Calculated properties

NbSSe (space group P3m1), +1.6% biaxial strain in the (0001) plane; PBE+D3(BJ); strain normal to the (0001) plane: -0.606 %
K2TaBiO6 (space group P4/mmm); r2SCAN (remark: doubtful: it includes the strain energy of another functional's geometry); energy of formation: -2.07 eV/atom
Hg3SeTe2 (space group P-3m1); PBEsol; lattice constant a: 4.172 Å; lattice constant c: 10.24 Å; density: 10.07 g/cm³; mean distance to the nearest neighbour: 2.928 Å
Sn2Ge2SeTe3 (space group Cm); PBE (remark: doubtful: the gap is so narrow that the bands may be inverted); mean electron mass: 0.32 m_e
B2 AgCd; PBEsol (remark: without LO-TO splitting); top optical phonon: 139 cm-1
VCr2N3 (space group R32); PBE; density of states within about 0.2 eV of the Fermi level: 0.714 states/eV per atom; Drude plasma energy (mean over directions): 4.487 eV; Drude plasma energy (in the basal plane): 4.073 eV; Drude plasma energy (along c): 5.216 eV; resistivity times mean free path, ρλ (mean over directions): 7.649 10⁻¹⁶ Ω m²; resistivity times mean free path, ρλ (in the basal plane): 8.839 10⁻¹⁶ Ω m²
Sr3Zr2SnO9 (space group P4/mmm), at 3 GPa; r2SCAN; lattice constant a: 4.107 Å; lattice constant c: 12.26 Å; density: 5.686 g/cm³; mean distance to the nearest neighbour: 2.208 Å; mean distance from the Sr site to its 12 nearest neighbours: 2.899 Å
GeSi3C (space group Cm), +3% biaxial strain in the (001) plane; PET-OMat-S (machine-learned potential); volume: 17.2 Å³/atom